DFT results

With hybrid DFT (HSE06), we obtain for Sc2InAl3Mg3O12 (Cm) (remark: doubtful: it includes the strain energy of another functional's geometry) a mixing enthalpy with respect to R3m InAlMgO4 and R3m ScAlMgO4 of 9.186 meV/atom.